Calculations on a Br substitutional on As in wurtzite gallium arsenide (substitution level 1/24) with DFT (PBEsol) yield a calculated largest energy gap near the Fermi level of 0.348 eV and a calculated HOMO-LUMO energy gap ΔE_HL of 0.000 eV. Experimentally, undoped GaAs (sphalerite, F-43m) has a band gap of 1.42 eV (298 K).
Calculations on a neutral Rh-on-Cu antisite (RhCu) in CuRh (I4_1/amd, #141) (32-atom cell) with DFT (PBEsol) yield a density of electronic states g(E) within roughly 0.4 eV on either side of the Fermi level of 1.185 states/eV per atom.
Calculations on tetragonal ZrOS (P4/nmm) with MS-B86bl yield a calculated largest energy gap near the Fermi level of 1.067 eV and a calculated HOMO-LUMO energy gap ΔE_HL of 1.067 eV.
With DFT (PBEsol), we obtain for a neutral B-on-Cl antisite (BCl) (4-fold site) in BBrCl4Sc4 (C2/m, #12) (30-atom cell, from the pure elements) a ΔE_f of 5.3 eV.
With r2SCAN+SOC, we obtain for Ga2In2N5Sc (Cm, #8) an electron effective mass m* of 0.21 mₑ.
With MACE-MPA-0 (machine-learned potential), we obtain for Al5Fe2Ti (I4/mmm, #139) (remark: doubtful: it relaxed to a cell whose proportions differ from the given one's by over 8%) a bulk modulus K of 131 GPa.
Calculations on AuCo14Ni12 (I4/mmm, #139) with optPBE-vdW yield a density of electronic states g(E) within roughly 0.4 eV on either side of the Fermi level of 1.121 states/eV per atom, a spin polarization near the Fermi level of -63.96 % and a largest on-site spin moment of 1.677 Bohr magnetons.
With hybrid DFT (HSE06), we obtain for the (100) face of AlCu2Pt (I-4m2, #119) (5.6 Å film) (remark: doubtful) a density of electronic states g(E) within roughly 0.2 eV on either side of the Fermi level of 0.247 states/eV per atom.